Calculated properties

trigonal In2BP2Sb (P3m1) / PBEsol (remark: doubtful) / density of states within about 0.2 eV of the Fermi level 0.234 states/eV per atom
tetragonal Al5As4Sb (I-4m2) / r2SCAN / formation energy -0.5 eV per atom
BeZnGe2As4 (I-4), -0.5% uniaxial strain along [110] / PBEsol / lowest optical phonon at the zone centre (negative if imaginary) 80.63 cm⁻¹
monoclinic LaYTl2S4 (lanthanum yttrium thallium sulfide) (P2/m) / r2SCAN / electron effective mass 1.46 electron masses
cubic LiTeF6 (Fm-3m) / optB88-vdW / volume 16 Å³ per atom
rhombohedral In4AlPSb4 (R3m) / PBEsol+D3(BJ) (remark: doubtful: it includes the strain energy of another functional's geometry) / formation energy 0.0 eV per atom
Ca3Lu4O9 (R32) / PBEsol / formation energy -3.3 eV per atom
trigonal SrPbSO6 (P312) / LDA (remark: without LO-TO splitting) / highest zone-center phonon 722 cm⁻¹
tetragonal SrCo2In2 intermetallic (I4/mmm) / AM05 / density of states within about 0.2 eV of the Fermi level 0.856 states/eV per atom
orthorhombic Ag2CdSiS4 (Pmn2_1), [010]–[100] shear strain: +2.4% / PBEsol / energy relative to the unstrained cell 0.614 meV/atom / shear stress 0.381 GPa
tetragonal LaRhP (lanthanum rhodium phosphide) (I4_1md), -0.8% uniaxial deformation along [110] / optB88-vdW / density of states within about 0.2 eV of the Fermi level 0.556 states/eV per atom / energy relative to the unstrained cell 0.411 meV/atom / uniaxial stress, positive in tension -0.900 GPa
orthorhombic BaPb3S4 (barium lead sulfide) (Cmmm), +0.8% uniaxial deformation along [010] / LDA / computed smallest direct gap 0.822 eV
CaNi2Ge2 (I4/mmm) / PBEsol+DMFT / computed band gap 0.0 eV
orthorhombic TaRuAl intermetallic (Imma) / rev-vdW-DF2 (remark: doubtful: it includes the strain energy of another functional's geometry) / formation energy -0.3 eV per atom
orthorhombic MgSe (magnesium selenide) (Pmmn) / r2SCAN / volume 28 Å³ per atom
tetragonal KRbLiVTe4 (I-4) / HSE06 / formation energy -0.8 eV per atom
BaSrF2 (R-3m), +3% biaxial strain in the (0001) plane, other dimensions held / r²SCAN+SOC / computed band gap 0.0 eV
NbMo (C2/m) / MACE-MPA-0 (machine-learned potential) (remark: without LO-TO splitting) / highest zone-center phonon 233 cm⁻¹
rhombohedral KPbSeI (R3m) / HSE06 / computed band gap 2.8 eV
cubic NbRu2Cu intermetallic (Fm-3m) / WC / density of states within about 0.2 eV of the Fermi level 1.133 states/eV per atom / mean Fermi velocity 3.326 10⁵ m/s
rhombohedral LiCaRuGa3 intermetallic (R3m), -0.75% biaxial strain parallel to (0001) / HSE06 / density of states within about 0.2 eV of the Fermi level 0.449 states/eV per atom / energy relative to the unstrained cell 0.854 meV/atom / mean in-plane stress, positive in tension -1.120 GPa
tetragonal W3Ti intermetallic (P4/mmm) / PET-OMAD-S (machine-learned potential) / volume 16 Å³ per atom
tetragonal CaAgZnSi2 (calcium silver zinc silicide) (I-4m2), +1.5% biaxial strain parallel to (001) / PBEsol (remark: without LO-TO splitting) / highest zone-center phonon 456 cm⁻¹
TiRh5 (Cmmm), -2% uniaxial strain along [001] / r2SCAN / longest distance from Ti to its first shell of neighbours 2.700 Å / mean transverse strain 0.684 %